First-principles data

PBE predicts that a neutral hafnium self-interstitial (Hf_i) in Hf3ZrO8 [Amm2, orthorhombic] (24-atom cell) has a calculated widest DOS gap near the Fermi level EF of 2.439 eV and a calculated gap between the highest occupied and lowest unoccupied levels of 0.899 eV.

PET-OMat-S (machine-learned potential) gives a neutral germanium self-interstitial (Ge_i) in Ge5Si11 [Pm, monoclinic] (32-atom cell, Si-rich) an E_form of 3.5 eV.

PET-OMat-S (machine-learned potential) gives substitutional vanadium on the zirconium site (site 2 of 2) in ZrTaC2 [P-3m1, trigonal] (1 in 9) an energy of substitution of 1.5 eV.

HSE06+D3(BJ) predicts that In2Ga3AsN4 [P1, triclinic] has a calculated bandgap energy of 1.2 eV.

SevenNet-0+D3(BJ) (machine-learned potential) predicts that a sheet of BiSb3S3Te3 [Cm, monoclinic] (1 layer) has an E_f of -0.2 eV/atom.

PBE gives substitutional tin on the aluminum site (SnAl) in GaAlO3 [R32, rhombohedral] (1 in 8) an energy of substitution of 6.1 eV.

PBE predicts that a neutral zirconium vacancy defect (VZr) in cubic ZrO2 [Fm-3m, cubic] (24-atom cell, Zr-rich) has an E_form of 15.7 eV.

r2SCAN+D3(BJ) gives a sheet of BiIr2NbS8 [Pmn21, orthorhombic] (1 layer) an average nearest-neighbor distance of 2.417 Å, a geometric thickness (center to center of the outermost atoms) of 3.203 Å, a lattice parameter along the a axis of 3.565 Å and a b-axis lattice constant of 12.03 Å.

PBE+D3(BJ) gives a sheet of SnSSe [P-3m1, trigonal] (4 layers) an ionization potential (IP) of 5.9 eV.

LDA gives a neutral selenium vacancy defect (VSe) (site 1 of 3) in Cu2SSe [P3m1, trigonal] (36-atom cell) an electronic DOS in a window of about ±0.4 eV centered on the Fermi energy of 0.420 states/eV per atom.

PET-OMat-S (machine-learned potential) predicts that substitutional palladium on the platinum site (PdPt) in PtInGa [F-43m, cubic] (1 in 8) has an energy of substitution of 0.3 eV.

PBE+D3(BJ) gives MoReS4 [Pmmn, orthorhombic] a lattice parameter along the a axis of 3.115 Å, a b-axis lattice constant of 12.04 Å, a cell parameter along the c axis of 5.447 Å, a crystallographic density Dx of 6.668 g/cm^3, an average nearest-neighbor distance of 2.386 Å and an average layer spacing d_avg of 6.022 Å.